Computed values

Crystal, Space group, Case, Method, Remark, Result
AlCl2(a) → AlCl(a) + Cl(a) on the Al-terminated (10-11) face of Ni2Al3, -, -, r2SCAN+rVV10//rev-vdW-DF2, this method puts whole depositions too far uphill, ΔE of reaction with adsorbates at infinite separation -0.60 eV
NbC, Fm-3m, "Na on Nb's site, rich limits set by the pure elements or spontaneous vacancies, ignoring other compounds", DFT (r2SCAN), not checked against measurements, "solution energy of Na under Nb-rich conditions, relative to bulk Na 2.17 eV; solution energy of Na under C-rich conditions, relative to bulk Na 2.11 eV"
alpha-quartz SiO2, -, "pair made of Zr replacing Si and N replacing O, most favourable atomic arrangement for each defect charge", hybrid DFT (HSE06), not checked against measurements, (+/2+) double donor level above the valence band 1.50 eV
Ni on a Si site at the Σ5 (310)[001] symmetric tilt grain boundary of CaF2-type CoSi2, -, "ground-state solute position, one solute per 0.89 nm² of boundary", DFT (r2SCAN), -, nearest Si neighbor distance of the Ni solute 2.27 angstrom; nearest Co neighbor distance of the Ni solute 2.41 angstrom; Bader charge on the Ni solute atom -0.60 e; V_Voronoi of the Ni solute 13.6 Å3
gaseous Pd(OH)(hfac), -, name: (hexafluoroacetylacetonato)(hydroxo)palladium, G0W0@ωB97X-D3(BJ)//ωB97X-D3(BJ), not checked against measurements, "electron binding energy of occupied level 19, numbered downward from the highest with degenerate levels taken together 19.0 eV; electron binding energy of occupied level 20, numbered downward from the highest with degenerate levels taken together 20.8 eV; electron binding energy of occupied level 21, numbered downward from the highest with degenerate levels taken together 21.4 eV; electron binding energy of occupied level 22, numbered downward from the highest with degenerate levels taken together 22.5 eV; electron binding energy of occupied level 23, numbered downward from the highest with degenerate levels taken together 24.1 eV; electron binding energy of occupied level 24, numbered downward from the highest with degenerate levels taken together 25.0 eV"
gas-phase exchange reaction Hf(N(CH3)2)4 + SiCl4 → Hf(N(CH3)2)3Cl + SiCl3N(CH3)2, -, -, ωB97M-V//ωB97X-D3(BJ), not checked against measurements; a far lower saddle may exist, enthalpic barrier at 298 K from infinitely separated reactants along the singlet reaction path -57.6 kJ/mol
amorphous In-Ga oxide (In:Ga = 1:5), -, "Ga atom (bonded to 6 O at 1.89 to 2.17 Å), defect-free, quenched sample 3", r2SCAN with semicore states, such values missed their lab check; a learned potential made the glass, ⁷¹Ga quadrupolar coupling constant C_Q -18.2 MHz
gas-phase dissociation VCpF⁻ → VCp⁻ + F, -, -, ωB97M-V//ωB97X-D3(BJ), not checked against measurements; a ground state's spin is unsure; the ion is at best metastable; a dipole-bound anion wouldn't show in this basis, fragmentation energy at 0 K 6.20 eV
amorphous GaZnO_x (Ga/Zn = 5/1), -, "H atom (of a hydroxyl; nearest O at 0.970 and 2.37 Å; its O has Ga at 1.91 Å (which has 4 O), Ga at 1.94 Å (5 O)) at interstitial H (charge +1; as a hydroxyl; nearest metals Ga at 2.4 Å, Ga at 2.5 Å, Ga at 2.9 Å, Ga at 3.0 Å and Ga at 3.0 Å)", HSE06 on r2SCAN geometries, "such values missed their lab check, which had only other elements; a learned potential made the glass", ²H C_Q 0.282 MHz; EFG asymmetry parameter η 0.09
"H on Al3Ti(110), Al-terminated and precovered with 17.1 Al adatoms/nm²", -, slab area 1.4 × 10⁻¹⁴ cm² per cell, rev-vdW-DF2, -, net QTAIM charge on the adsorbate -0.83 e; ΔWF on adsorption -0.05 eV; highest harmonic vibrational frequency of the adsorbate 1048 cm-1
rhombohedral LaAlO3, -, "vanadium replacing Al, total magnetic moment 2 μB for q = 0 and 3 μB for q = -1", DD-r2SCAN, such values missed their lab check, FWHM at 0 K of the luminescence from hole capture by a centre of charge -1 0.57 eV
interstitial H near the interface of Si2N2O on Si(001), -, "1.3 Å into the Si from interface 2, bonded to 2 Si at charge +1, bonded to 1 Si at charge -1", hybrid DFT (HSE06), one site in one model; this method missed its lab check, U_eff = E(q+1) + E(q−1) − 2E(q) at q = 0 0.10 eV
"S_Ti in C49-TiSi2(021) (Si termination, site depth 1.0 Å)", -, "setting a < c < b, S not retained on the lattice site", RPBE on rescaled rev-vdW-DF2 geometries, "the same calculation in rev-vdW-DF2 missed its lab check on pure metals; the real surface would probably be partly covered by its own adatoms; metastable, as the impurity lies lower away from the site", "E_sub (S from H2S(g) − H2(g), Ti to Ti(s)) 2.19 eV"
pre-abstraction complex for Ga(C2H5)3 + F → Ga(CH3CH)(C2H5)2 + HF (gas phase), -, 2S+1 = 2, ωB97M-V//ωB97X-D3(BJ), not checked against measurements, enthalpy relative to the separated reactants at 298 K -307.6 kJ/mol
aminated monoclinic HfO2(001) with 3.8 bridging NH2 and 3.8 bridging OH per nm², -, "band of the rock of NH2 bonded to two Hf (2 modes per cell) at the reacting site before the step N-H* + MoO2Cl2 → N-MoO2Cl* + HCl, computational cell 1.1 nm² in area", DFT-PBEsol, not checked against measurements, IR intensity per cell with the field normal to the surface 1.7 km/mol
amorphous In-Ga-Zn oxide (In:Ga:Zn = 2:1:2), -, "Ga atom (neighbours O at 1.83, 1.94 and 1.95 Å; H at 1.55 Å; nearest metal Ga at 3.09 Å; 1.55 Å from the defect) at interstitial H (charge -1; as H on metal; nearest metals Ga at 1.6 Å, Ga at 1.9 Å, Zn at 3.1 Å, In at 3.1 Å and Ga at 3.4 Å)", DFT (r2SCAN), such values missed their lab check; a learned potential made the glass; usually not the lowest form at this charge; includes a lasting rearrangement of the glass, ⁷¹Ga quadrupolar coupling constant C_Q 22.7 MHz; EFG asymmetry parameter η 0.89
amorphous InZnO_x (In/Zn = 1/2), -, "O atom (neighbours Zn at 1.96 Å (which has 4 O), Zn at 1.97 Å (4 O), Zn at 2.07 Å (4 O), In at 2.21 Å (6 O)), quenched, defect-free, sample ID 5, 1 eV broadening applied, energy calibrant: measured ZnO peak", LAK with a full core hole on r2SCAN geometries, not checked against measurements; a learned potential made the glass, absolute height of the 1st of 4 peaks in the oxygen K-edge absorption spectrum 0.94 Mb; cross section at the 2nd of 4 maxima in the O K-edge NEXAFS 0.92 Mb; O K-edge XANES intensity at the top of peak 3 of 4 (as a cross section) 0.35 Mb; O K-edge XAS intensity at the top of peak 4 of 4 (as a cross section) 0.35 Mb
V, Im-3m, "in tension along [100], other stresses relaxed", RPBE, past the first instability in r2SCAN, "σ_true (tension, ε = 20%) 15.5 GPa"
monoclinic ZrO2, P21/c, "Al on Zr's site next to Cl on O's site, charge +1, spin 1/2, on the O site with 3 Zr at a mean 2.09 Å, about C1 symmetry, nucleus: O with 3 Zr at 2.06 to 2.17 Å, 2.65 Å from the atom with the most spin", r2SCAN on HSE06 geometries, this charge is never the stable one, net spin within the atom's Voronoi cell 0.085 electrons
cubic ordered Ga0.25Al0.75P, P-43m, "Ni replacing Ga, atomically ordered alloy, each species in equilibrium with its pure elemental phase", r2SCAN with HSE06 band edges, not checked against measurements, ΔHf (EF = E_VBM + Eg/2) 1.91 eV; thermodynamically stable charge state at EF = E_VBM + Eg/2 -1 e
β-Ga2O3, -, "Mo replacing Ga, charge +2, spin 1/2, on the Ga site with 6 O at a mean 2.00 Å, about Cs symmetry, nucleus: O with 3 Ga at 1.91 to 2.11 Å and 1 Mo at 2.09 Å, 2.09 Å from the atom with the most spin, mean of 2 alike", hybrid DFT (HSE06), -, oxygen-17 hyperfine interaction tensor eigenvalue closest to zero 3.07 MHz; ¹⁷O principal hyperfine coupling constant (middle by magnitude) 3.78 MHz; principal component of A(¹⁷O) with the largest absolute value -6.94 MHz; core correction A1c to the ¹⁷O Fermi-contact hyperfine coupling 1.47 MHz
tetragonal (P42/nmc) ZrO2 with Si on 3.12% of the cation sites and Ti on 3.12% of the cation sites, -, "stress-free, one quasi-random Zr30SiTiO64 cell", r2SCAN+rVV10, -, mean Born effective charge on Si atoms 3.88 e; mean Born effective charge on Zr atoms 5.43 e; mean Born effective charge on Ti atoms 5.21 e; mean Born effective charge on O atoms -2.69 e
gaseous Ni(dmae)2, -, name: bis(2-dimethylaminoethoxo)nickel, ωB97X-D3(BJ), -, ZPE correction 8.012 eV
wurtzite GaN, P63mc, "As on N's site next to a vacancy of Ga, charge -3, atom: Ga with 3 N at 1.97 to 1.98 Å and 1 As at 2.32 Å, 2.3 Å from the defect", HSE06 ΔSCF on r2SCAN geometries, "such values missed their lab check, which had only other elements", Ga 2p core-level shift (CLS) referenced to the ideal bulk crystal -1.52 eV
alpha-Al2O3, -, "pair made of Si replacing Al and Ca replacing Al, charge -1, spin 1/2, about C1 symmetry, nucleus: Si with 3 O at 1.67 to 1.75 Å, part of the defect and with the most spin", DD-PBE0 on HSE06 geometries, this charge is never the stable one, net spin within the atom's Voronoi cell 0.518 electrons
otherwise H-saturated Si(110) surface, -, "band of the Si-H stretch of SiH3 bonded to Si (the higher in wavenumber of 2 such; one mode per cell) at the reacting site after the step SiH3CH3(g) → SiH3* + CH3* (at two bonded surface atoms (bare Si and bare Si)), computational cell 1.3 nm² in area", r2SCAN+rVV10, the product may have lower forms, harmonic vibrational frequency 2240 cm-1; anharmonic wavenumber ν̃_anh (Morse approximation) 2163 cm-1; harmonic frequency of the deuterated isotopologue (D replacing H) 1615 cm-1
AlH2(CH3O) adsorbed on Al-terminated D023-ZrAl3(110), -, -, detailed balance with unit sticking on rev-vdW-DF2, this method missed its lab check on binding energies, log10 of the desorption rate constant in s⁻¹ at 200 °C -8.3; log10 of the desorption rate constant in s⁻¹ at 300 °C -3.8; log10 of the desorption rate constant in s⁻¹ at 400 °C -0.7
Mn at the Σ7 (321)[-111] symmetric tilt grain boundary in bcc Mo, -, "substituting for Mo 1.8 Å from the boundary plane, one solute atom per 0.93 nm²", DFT (r2SCAN), this method missed its lab check, segregation energy ΔE_seg from a bulk Mo substitutional site (negative if bound) -0.36 eV
amorphous In-Ga oxide (In:Ga = 2:1), -, "In atom (bonded to 6 O; 3.60 Å from the defect) at an O vacancy with one H 4.3 Å away (charge -1; as H on metal; the missing O was bonded to 2 In and 1 Ga; the metals nearest to the vacant site are In at 1.8 Å, In at 2.0 Å, In at 2.2 Å, In at 2.3 Å and In at 3.8 Å)", LAK on r2SCAN geometries, "such values missed their lab check, which had only other elements; a learned potential made the glass; it may ionize in a larger cell; metals trap two of the electrons, and in HSE06 such forms are almost never as stable as charge +1", quadrupole coupling constant C_Q of ¹¹⁵In -44 MHz
gaseous AsH2Et, -, name: ethylarsine, binary-encounter-Bethe (BEB) theory on G0W0 levels//ωB97X-D3(BJ), not checked against measurements, incident electron energy at maximum ionization cross section 65 eV
"SiH2Cl2 adsorbed on the W-precovered (18.5 nm⁻²), Si-terminated (112) surface of tetragonal WSi2", -, slab area 1.24 × 10⁻¹⁴ cm² per cell, optB88-vdW//rev-vdW-DF2, the same calculation in rev-vdW-DF2 missed its lab check on clean surfaces; the surface itself rearranges; an adsorbed state may be short-lived; it may split as it lands; the layer is metastable, "surface binding energy of the adsorbate, Eb (negative if bound) -3.76 eV"
one Pb atom on free-standing monolayer 1T-HfS2 with one S vacancy in the upper face, -, at the transition state for passing through, r2SCAN+rVV10, -, atom height above the monolayer mid-plane -0.82 angstrom; atoms-in-molecules (AIM) charge on Pb 0.13 e; nearest-neighbor Pb–S distance 2.49 angstrom; nearest-neighbor Pb–Hf distance 2.71 angstrom; energy required to deform the sheet 4.28 eV